Calculated properties

chalcopyrite cadmium silicon phosphide by r²SCAN => K0 83 GPa; vs experiment: bulk modulus = 97 GPa (chalcopyrite)
BiPaO₄ in No. 141 by r²SCAN+rVV10 => K0 201 GPa
Li₃CrF₆ in No. 148 by r²SCAN+U => density 3.04 g/cm³, E_hull (compound itself excluded from the hull) 1 meV atom⁻¹
Na₃Ca(SO₄)₂F in No. 42 by GGA-PBEsol => ΔEf -2.13 eV/atom
CuVF₇ in No. 63 by r²SCAN+U => density 3.29 g/cm³, E_hull (compound itself excluded from the hull) 51 meV atom⁻¹
EuSi₂O₂N₂ in No. 36 by r²SCAN => ΔEf -2.23 eV/atom
Rb₂Cr₃S₄ in No. 8 by r²SCAN => density 3.32 g/cm³, atomisation energy per atom 3.73 eV/atom
Y₄Bi₂Te₃ in No. 166 by r²SCAN+rVV10 => ΔEf -1.35 eV/atom
Mn5C2 in C2/c, double counting: fixed, kelvin: 600 by PBEsol+DMFT at 600 K with a fixed double counting, paramagnetic => DMFT-calculated electronic gap of the paramagnet 0.0 eV, long-lived local magnetic moment (DMFT) 2.2 μB, DMFT instantaneous local magnetic moment 2.85 μB
CuAsF₅ in No. 4 by r²SCAN => mean atomic volume 14.3 Å^3/atom
Sr₄CrOsTc₂O₁₂ in No. 4 by r²SCAN => mean atomic volume 12.1 Å^3/atom
Li2ZnCl4 in Fd-3m by r²SCAN => rigidity modulus 17.5 GPa, elastic modulus (E) 45 GPa